Computed values

C14H20BClFeOSn (space group P-1) by r²SCAN+rVV10 → hydrogen 1s occupation number per atom 0.6, H 1s-band center vs. VBM (occupied states) -6.03 eV, boron 2p occupation number per atom 1.4, B 2p-band center vs. VBM (occupied states) -5.04 eV, carbon 2p occupation number per atom 3.0, C 2p-band center vs. VBM (occupied states) -5.06 eV
Zr₆O (space group #62) by r²SCAN → zirconium 4d occupation number per atom 3.0, normalized first moment of the occupied Zr 4d projected density of states about EF -1.46 eV, oxygen 2p occupation number per atom 4.8, normalized first moment of the occupied O 2p projected density of states about EF -7.08 eV
Hf₅Co₂Ir (space group #140) by r²SCAN → hafnium 5d occupation number per atom 3.0, normalized first moment of the occupied Hf 5d projected density of states about EF -2.35 eV, cobalt 3d occupation number per atom 7.9, normalized first moment of the occupied Co 3d projected density of states about EF -2.01 eV, iridium 5d occupation number per atom 7.9, normalized first moment of the occupied Ir 5d projected density of states about EF -3.54 eV
Ca₈AsP₃I₄ (space group #166) by r²SCAN+rVV10 → arsenic 4s occupation number per atom 1.8, As 4s-band center vs. VBM (occupied states) -8.93 eV, arsenic 4p occupation number per atom 5.0, As 4p-band center vs. VBM (occupied states) -0.69 eV, phosphorus 3p occupation number per atom 5.0, P 3p-band center vs. VBM (occupied states) -0.81 eV
TaFeNiRu (space group #47) by r²SCAN → tantalum 5d occupation number per atom 4.0, normalized first moment of the occupied Ta 5d projected density of states about EF -3.19 eV, iron 3d occupation number per atom 6.6, normalized first moment of the occupied Fe 3d projected density of states about EF -2.74 eV, nickel 3d occupation number per atom 8.8, normalized first moment of the occupied Ni 3d projected density of states about EF -2.11 eV
Li₂InSn (space group #59) by r²SCAN → indium 5s occupation number per atom 1.4, normalized first moment of the occupied In 5s projected density of states about EF -5.39 eV, indium 5p occupation number per atom 2.3, normalized first moment of the occupied In 5p projected density of states about EF -2.88 eV, tin 5s occupation number per atom 1.5, normalized first moment of the occupied Sn 5s projected density of states about EF -7.26 eV
Hf₄AuSb (space group #12) by r²SCAN → antimony 5p occupation number per atom 3.6, normalized first moment of the occupied Sb 5p projected density of states about EF -3.93 eV
La₅Zr₃N₈ (space group #166) by r²SCAN → nitrogen 2p occupation number per atom 4.0, normalized first moment of the occupied N 2p projected density of states about EF -3.18 eV
lead monoselenide (PbSe) (space group #8) by r²SCAN+rVV10 → lead 6s occupation number per atom 1.9, Pb 6s-band center vs. VBM (occupied states) -7.28 eV, lead 6p occupation number per atom 1.7, selenium 4p occupation number per atom 4.5, Se 4p-band center vs. VBM (occupied states) -2.03 eV
NiP₂TeO₈ (space group #11) by r²SCAN+U → tellurium 5p occupation number per atom 1.8, Te 5p-band center vs. VBM (occupied states) -5.53 eV, oxygen 2p occupation number per atom 5.0, O 2p-band center vs. VBM (occupied states) -3.15 eV
Y₂PtCuGa₄ (space group #38) by r²SCAN → yttrium 4d occupation number per atom 2.2, normalized first moment of the occupied Y 4d projected density of states about EF -2.74 eV, platinum 5d occupation number per atom 8.9, normalized first moment of the occupied Pt 5d projected density of states about EF -3.92 eV, copper 3d occupation number per atom 9.6, normalized first moment of the occupied Cu 3d projected density of states about EF -3.56 eV
BaSi2O5 (space group Pnma) by r²SCAN → barium 5p occupation number per atom 5.9, Ba 5p-band center vs. VBM (occupied states) -10.02 eV, silicon 3p occupation number per atom 0.9, Si 3p-band center vs. VBM (occupied states) -4.18 eV, oxygen 2p occupation number per atom 5.2, O 2p-band center vs. VBM (occupied states) -2.18 eV
HfZrSbP (space group #186) by r²SCAN → hafnium 5d occupation number per atom 3.2, normalized first moment of the occupied Hf 5d projected density of states about EF -3.07 eV, zirconium 4d occupation number per atom 3.2, normalized first moment of the occupied Zr 4d projected density of states about EF -2.77 eV, antimony 5s occupation number per atom 1.5, normalized first moment of the occupied Sb 5s projected density of states about EF -9.81 eV
BaAu4SnSb2 (space group P4/mmm) by r²SCAN+rVV10 → tin 5p occupation number per atom 3.0, normalized first moment of the occupied Sn 5p projected density of states about EF -3.61 eV, antimony 5s occupation number per atom 1.8, normalized first moment of the occupied Sb 5s projected density of states about EF -9.84 eV, antimony 5p occupation number per atom 3.8, normalized first moment of the occupied Sb 5p projected density of states about EF -3.65 eV
Ti4AlAsN2 (space group P-6m2) by r²SCAN → titanium 3d occupation number per atom 2.8, normalized first moment of the occupied Ti 3d projected density of states about EF -2.71 eV, aluminum 3p occupation number per atom 2.3, normalized first moment of the occupied Al 3p projected density of states about EF -2.82 eV, arsenic 4s occupation number per atom 1.6, normalized first moment of the occupied As 4s projected density of states about EF -11.89 eV
MgFeSi₄O₁₀ (space group #130) by r²SCAN+U → iron 3d occupation number per atom 6.1, Fe 3d-band center vs. VBM (occupied states) -3.26 eV, silicon 3p occupation number per atom 0.9, Si 3p-band center vs. VBM (occupied states) -6.21 eV, oxygen 2p occupation number per atom 5.2, O 2p-band center vs. VBM (occupied states) -4.22 eV
GdZnInSe3 (space group Cmcm) by r²SCAN+rVV10 → gadolinium 5d occupation number per atom 1.9, gadolinium 4f occupation number per atom 7.1, Gd 4f-band center vs. VBM (occupied states) -5.08 eV, zinc 3d occupation number per atom 10, Zn 3d-band center vs. VBM (occupied states) -7.18 eV, indium 5s occupation number per atom 1.9
Sc₅O₆ (space group #12) by r²SCAN → scandium 3d occupation number per atom 1.5, normalized first moment of the occupied Sc 3d projected density of states about EF -4.72 eV, oxygen 2p occupation number per atom 5.0, normalized first moment of the occupied O 2p projected density of states about EF -6.63 eV
BaCu10P4 (space group C2/m) by r²SCAN → barium 5p occupation number per atom 6.0, normalized first moment of the occupied Ba 5p projected density of states about EF -13.39 eV, copper 3d occupation number per atom 9.7, normalized first moment of the occupied Cu 3d projected density of states about EF -3.27 eV, phosphorus 3p occupation number per atom 4.4, normalized first moment of the occupied P 3p projected density of states about EF -4.19 eV
Mg₂CuGa₃ (space group #25) by r²SCAN → copper 3d occupation number per atom 9.8, normalized first moment of the occupied Cu 3d projected density of states about EF -3.56 eV, gallium 4s occupation number per atom 1.3, normalized first moment of the occupied Ga 4s projected density of states about EF -6.76 eV, gallium 4p occupation number per atom 2.7, normalized first moment of the occupied Ga 4p projected density of states about EF -3.50 eV
Cs2TeI4Cl2 (space group I4/mmm) by r²SCAN+rVV10 → cesium 5p occupation number per atom 6.0, Cs 5p-band center vs. VBM (occupied states) -7.39 eV, tellurium 5s occupation number per atom 2.0, Te 5s-band center vs. VBM (occupied states) -11.11 eV, tellurium 5p occupation number per atom 3.0, iodine 5p occupation number per atom 5.4
Pd8Se (space group P-62m) by r²SCAN → palladium 4d occupation number per atom 9.3, normalized first moment of the occupied Pd 4d projected density of states about EF -2.41 eV, selenium 4p occupation number per atom 4.0, normalized first moment of the occupied Se 4p projected density of states about EF -5.72 eV
Cu2NiTi3(PO4)6 (space group P1) by r²SCAN+U → phosphorus 3p occupation number per atom 1.0, P 3p-band center vs. VBM (occupied states) -5.59 eV, oxygen 2p occupation number per atom 5.0, O 2p-band center vs. VBM (occupied states) -3.39 eV
rhodium(III) fluoride (RhF₃) (space group #227) by r²SCAN → rhodium 4d occupation number per atom 7.0, Rh 4d-band center vs. VBM (occupied states) -2.30 eV, fluorine 2p occupation number per atom 5.5, F 2p-band center vs. VBM (occupied states) -4.99 eV
LaNi₄As₂ (space group #166) by r²SCAN → arsenic 4s occupation number per atom 1.5, normalized first moment of the occupied As 4s projected density of states about EF -12.23 eV, arsenic 4p occupation number per atom 3.8, normalized first moment of the occupied As 4p projected density of states about EF -4.56 eV
Cs₂Rb₃NpS₆ (space group #12) by r²SCAN+rVV10 → cesium 5p occupation number per atom 6.0, Cs 5p-band center vs. VBM (occupied states) -7.68 eV, rubidium 4p occupation number per atom 6.0, Rb 4p-band center vs. VBM (occupied states) -10.54 eV, neptunium 6d occupation number per atom 3.0, neptunium 5f occupation number per atom 3.9
carbon (C) (space group #69) by r²SCAN+rVV10 → carbon 2p occupation number per atom 2.9, normalized first moment of the occupied C 2p projected density of states about EF -7.20 eV
Ba2Gd(BO3)2Cl (space group P21/m) by r²SCAN → barium 5p occupation number per atom 5.9, Ba 5p-band center vs. VBM (occupied states) -10.85 eV, gadolinium 5d occupation number per atom 1.2, Gd 5d-band center vs. VBM (occupied states) -3.21 eV, gadolinium 4f occupation number per atom 7.1, Gd 4f-band center vs. VBM (occupied states) -2.17 eV
CaZnGeO4 (space group Cmcm) by r²SCAN → zinc 3d occupation number per atom 9.9, Zn 3d-band center vs. VBM (occupied states) -4.38 eV, germanium 4s occupation number per atom 0.5, Ge 4s-band center vs. VBM (occupied states) -6.75 eV, germanium 4p occupation number per atom 1.0, Ge 4p-band center vs. VBM (occupied states) -3.79 eV
BaCo₃O₆ (space group #12) by r²SCAN+U → barium 5p occupation number per atom 5.9, Ba 5p-band center vs. VBM (occupied states) -11.23 eV, cobalt 3d occupation number per atom 7.1, Co 3d-band center vs. VBM (occupied states) -2.42 eV, oxygen 2p occupation number per atom 5.0, O 2p-band center vs. VBM (occupied states) -3.13 eV
LaAlSi₂ (space group #164) by r²SCAN → lanthanum 5d occupation number per atom 2.3, normalized first moment of the occupied La 5d projected density of states about EF -2.64 eV, lanthanum 4f occupation number per atom 0.2, normalized first moment of the occupied La 4f projected density of states about EF -1.73 eV, aluminum 3p occupation number per atom 1.9, normalized first moment of the occupied Al 3p projected density of states about EF -4.77 eV
CsTl₂HgCl₅ (space group #140) by r²SCAN+rVV10 → cesium 5p occupation number per atom 6.0, Cs 5p-band center vs. VBM (occupied states) -6.72 eV, thallium 6s occupation number per atom 1.9, Tl 6s-band center vs. VBM (occupied states) -3.16 eV, thallium 6p occupation number per atom 0.8, mercury 5d occupation number per atom 10